{"formula": "PdP₂", "sg": "Pa-3, no. 205", "xc": "r²SCAN", "palladium phonon band centre [cm^-1]": 191, "phosphorus phonon band centre [cm^-1]": 335}
{"formula": "Ba₃P₃N₇", "sg": "P2/c, no. 13", "xc": "r²SCAN", "barium phonon band centre [cm^-1]": 104, "phosphorus phonon band centre [cm^-1]": 564, "nitrogen phonon band centre [cm^-1]": 578}